| Compound | Case | Theory | Result |
|---|---|---|---|
| third transition state in the aqueous cleavage of the Si-N bond of Si(NH2)(OH)2-NHSiH3 (a cluster model of silicon nitride) by F⁻ with NH4⁺ | 3 further explicit waters, etchant at 1 mol/L, its parts already together, associative path; at this point: Si-N breaks and H transfer | B3LYP-D4/C-PCM | Si(central)–N(leaving) bond length 2.764 Å; imaginary frequency (absolute value) 79 cm⁻¹ |
| first intermediate in the aqueous cleavage of the Si-N bond of Si(NH2)F2-NHSiH3 (a cluster model of silicon nitride) by HO2⁻ (keeping its O-O bond) | 3 further explicit waters, etchant at 1 mol/L, associative path; at this point: adduct | B3LYP-D4/C-PCM | Si(central)–N(leaving) bond length 1.736 Å; d(Si–O) of the new bond 1.730 Å; ∠(new ligand–central atom–leaving group) 118 ° |
| first intermediate in silicon nitride etching by aqueous H3PO4, modeled as Si-N cleavage in the SiF3-N(SiH3)2 cluster | 4 further explicit waters, etchant at 1 mol/L, associative path; at this point: adduct | B3LYP-D4/C-PCM | Si(central)–N(leaving) bond length 1.729 Å; d(Si–O) of the new bond 1.702 Å; ∠(new ligand–central atom–leaving group) 123 ° |
| intermediate of the gas-phase ligand exchange Hf(N(CH3)2)4 + SiH2Cl2 → Hf(N(CH3)2)3Cl + SiH2ClN(CH3)2 | singlet state, old and new bonds both present | ωB97X-D3(BJ) | Si-N bond distance (bond that forms during the reaction) 1.95 Å; silicon-nitrogen bond order from Mayer analysis for the bond that the reaction forms 0.66 |
| the second transition state in the aqueous cleavage of the Si-N bond of Si(OSiH3)(NH2)2-NHSiH3 (a cluster model of silicon oxynitride) by OH⁻ with N(CH3)4⁺ | 3 further explicit waters, etchant at 1 mol/L, its parts already together, associative path; at this point: H transfer | B3LYP-D4/C-PCM | Si(central)–N(leaving) bond length 1.964 Å; imaginary frequency (absolute value) 1058 cm⁻¹ |
| second TS of Si-N bond breaking in the Si₃N₄ model cluster Si(OH)3-NHSiH3 by F⁻ in aqueous solution | 2 further explicit waters, etchant at 1 mol/L, associative path; at this point: H transfer | B3LYP-D4/C-PCM | Si(central)–N(leaving) bond length 1.919 Å; imaginary frequency (absolute value) 960 cm⁻¹ |
| first transition state in aqueous cleavage of the Si-N bond of Si(CH2SiH3)(OH)2-NHSiH3 (cluster model of SiCN) by OH⁻ with N(CH3)4⁺ | 3 further explicit waters, etchant at 1 mol/L, its parts already together, associative path; at this point: Si-O forms | B3LYP-D4/C-PCM | Si(central)–N(leaving) bond length 1.725 Å; imaginary frequency (absolute value) 133 cm⁻¹; Si···O distance for the bond being formed 2.457 Å; ∠(forming bond, bond to LG) 80 ° |
| the seventh intermediate in the aqueous cleavage of the Si-N bond of Si(NH2)2-NH in the ring Si(NH2)2NH(SiH2NH)3 (a cluster model of silicon nitride) by water (helped by H3PO4) | 3 further explicit waters, etchant at 1 mol/L, associative path; at this point: adduct | B3LYP-D4/C-PCM | Si(central)–N(leaving) bond length 1.978 Å; d(Si–O) of the new bond 1.667 Å; ∠(new ligand–central atom–leaving group) 86 ° |
| second transition state of water-phase Si-N scission in the silicon nitride model Si(NHSiH3)2(NH2)-NH2 by a HF/HCl etchant | 3 further explicit waters, etchant at 1 mol/L, its parts already together, associative path; at this point: Si-N breaks | B3LYP-D4/C-PCM | Si(central)–N(leaving) bond length 2.650 Å; imaginary frequency (absolute value) 85 cm⁻¹ |
| third transition state in the aqueous cleavage of the Si-N bond of Si(NH2)2(OH)-N(SiH3)2 (a cluster model of silicon nitride) by HF2⁻ with NH4⁺ | 3 further explicit waters, etchant at 1 mol/L, its parts already together, associative path; at this point: Si-F forms | B3LYP-D4/C-PCM | Si(central)–N(leaving) bond length 1.735 Å; imaginary frequency (absolute value) 101 cm⁻¹; Si···F distance for the bond being formed 2.718 Å; ∠(forming bond, bond to LG) 170 ° |
| first intermediate along the reaction coordinate for breaking the Si-N bond of Si(NH2)3-NH2 (a cluster representing silicon nitride) with HF2⁻ in aqueous medium | 2 further explicit waters, etchant at 1 mol/L, associative path; at this point: adduct | B3LYP-D4/C-PCM | Si(central)–N(leaving) bond length 1.767 Å; d(Si–F) of the new bond 1.729 Å; ∠(new ligand–central atom–leaving group) 92 ° |
| third transition state in the aqueous cleavage of the Si-N bond of SiF2-NH in the ring SiF2NH(SiH2NH)3 (a cluster model of silicon nitride) by OH⁻ | 3 further explicit waters, etchant at 1 mol/L, associative path; at this point: H transfer | B3LYP-D4/C-PCM | Si(central)–N(leaving) bond length 1.835 Å; imaginary frequency (absolute value) 312 cm⁻¹ |